DFT results

SnSrTe$_{2}$ in C2/m, (201)-oriented surface by r2SCAN → surface energy σ 0.30 J m⁻²